Computed values

compound & space group & case & theory & result \\
\hline
cubic V2MoCr & Fm-3m & +1.5% strain applied along the [110] axis & DFT (PBEsol) & theoretical band gap 0.00 eV \\
tetragonal Y2SbTe & P4/mmm & - & LDA+SOC & density of states within about 0.2 eV of the Fermi level 0.401 states/eV per atom; mean Fermi velocity 6.826 10⁵ m/s \\
orthorhombic Ta3Pd & Cmmm & - & MS-B86bl & volume 16.9 Å³/atom \\
tetragonal Ba2IrAgN & P4/mmm & - & r2SCAN meta-GGA & density of states within about 0.4 eV of the Fermi level 0.378 states/eV per atom \\